DFT results

- Tl2ZnI3Cl (P21): AM05 (remark: doubtful: the cell and its end members may not have kept one structure) mixing enthalpy with respect to P21 Tl2ZnI4 and P21 Tl2ZnCl4 7.433 meV per atom